Simulation summary

bare Si(100), with buckled dimers (p(2×2)), one impact of a neutral 25 eV Ar atom, incident at 55° from the normal, on a line that passes 0.80 Å from Si at the top and 1.31 Å from Si 1.4 Å below the top, slab at 0 K, depths below the host's highest atom, negative above it | r2SCAN molecular dynamics (remark: one trajectory, not a mean) | kinetic energy of the projectile (at 1.2 fs) 25.02 eV | kinetic energy of the projectile (at 7.1 fs) 24.84 eV | kinetic energy of the projectile (at 13.1 fs) 23.96 eV | kinetic energy of the projectile (at 19.2 fs) 21.50 eV | kinetic energy of the projectile (at 26 fs) 14.47 eV | kinetic energy of the projectile (at 34.2 fs) 10.55 eV
α-quartz SiO2(0001) with 9.7 geminal silanols per nm², after adding 5.6 HF per nm², one impact of a neutral 50 eV Ar atom, incident along the normal, aimed at a point 0.1 Å from the highest Si atom, on a line that passes 0.63 Å from O 3.1 Å above the top and 0.63 Å from H 2.6 Å above the top, slab at 0 K, depths below the host's highest atom, negative above it | r2SCAN molecular dynamics (remark: the total energy wasn't well conserved; one trajectory, not a mean) | kinetic energy of the projectile (at 25.7 fs) 16.78 eV | kinetic energy of the projectile (at 33.1 fs) 14.39 eV | kinetic energy of the projectile (at 48.7 fs) 11.58 eV | kinetic energy of the projectile (at 99 fs) 0.41 eV | kinetic energy of the projectile (at 202.9 fs) 1.71 eV | kinetic energy of the projectile (at 243.6 fs) 1.84 eV